Sc₂TiN₃ (space group I4/mmm), (0 0 1)-oriented surface by DFT-r2SCAN => work function 2.02 eV